Simulation summary

an extra Rh atom in fluorosilicate glass (SiOF) with 7% F, Fermi level at mid-gap; r²SCAN+rVV10 on r²SCAN geometries (remark: not checked against measurements; the glass is a bond-switching model); most stable charge state: 1 e
extra ruthenium atom in sp² amorphous BN, E_F = E_CBM − E_g/2; HSE06 on r²SCAN geometries (remark: not checked against measurements; the glass is a bond-switching model); most stable charge state: 0.00 e
excess La atom in a SiC:H dielectric with 42% H, E_F = E_CBM − E_g/2; DFT (r2SCAN) (remark: not checked against measurements; the glass is a bond-switching model); most stable charge state: 1 e
atomic Zn incorporated interstitially in silicon-rich a-SiN:H ([H] = 13 at.%), E_F = E_CBM − E_g/2; DFT (r2SCAN) (remark: not checked against measurements; the glass is a bond-switching model; no lower charge was tried); most stable charge state: 0.00 e
Al interstitial in hydrogenated amorphous silicon carbonitride (a-SiCN:H, 21 at.% H), E_F = E_CBM − E_g/2; PBEsol on r²SCAN geometries (remark: not checked against measurements; the glass is a bond-switching model; no lower charge was tried; the guest binds to a flaw of the glass in some cells; an electronic state is unsure); most stable charge state: 0.00 e
interstitial Cu in amorphous Al3O3N, E_F = E_CBM − E_g/2; DD-PBE0 on r²SCAN geometries (remark: not checked against measurements; a learned potential made the glass); most stable charge state: 1 e
interstitial Li in amorphous TiO2, E_F = E_CBM − E_g/2; DD-PBE0 on r²SCAN geometries (remark: not checked against measurements; a learned potential made the glass); most stable charge state: 1 e
extra Sn atom in organosilicate glass (SiCOH) with CH2 as a quarter of its bridges, E_F = E_CBM − E_g/2; DD-PBE0 on r²SCAN geometries (remark: not checked against measurements; the glass is a bond-switching model; no lower charge was tried); most stable charge state: 0.00 e
Ca interstitial in hydrogenated amorphous silicon carbonitride (a-SiCN:H, 39 at.% H), E_F = E_CBM − E_g/2; HSE06 on r²SCAN geometries (remark: not checked against measurements; the glass is a bond-switching model; no lower charge was tried); most stable charge state: 0.00 e
a-SiO2 with one OH per six Si and one extra K atom, E_F = E_CBM − E_g/2; DD-PBE0 on r²SCAN geometries (remark: not checked against measurements; the glass is a bond-switching model); most stable charge state: 1 e
excess Ru atom in a SiC:H dielectric with 42% H, E_F = E_CBM − E_g/2; DD-PBE0 on r²SCAN geometries (remark: not checked against measurements; the glass is a bond-switching model); most stable charge state: 0.00 e
interstitial Na in amorphous Nb2O5, E_F = E_CBM − E_g/2; PBEsol on r²SCAN geometries (remark: not checked against measurements; a learned potential made the glass); most stable charge state: 1 e
an extra Na atom in amorphous GeO2, Fermi level at mid-gap; DD-PBE0 on r²SCAN geometries (remark: not checked against measurements; a learned potential made the glass); most stable charge state: 1 e
interstitial Li in amorphous Sc2O3, E_F = E_CBM − E_g/2; r²SCAN+rVV10 on r²SCAN geometries (remark: not checked against measurements; a learned potential made the glass); most stable charge state: 1 e
interstitial Ca in amorphous SiO2, E_F = E_CBM − E_g/2; DFT (r2SCAN) (remark: not checked against measurements; a learned potential made the glass); most stable charge state: 2 e
In_i in a-C:H with 36 at.% H, E_F = E_CBM − E_g/2; DD-PBE0 on r²SCAN geometries (remark: not checked against measurements; the glass is a bond-switching model; the cell was lower at charge 0, which isn't counted); most stable charge state: 1 e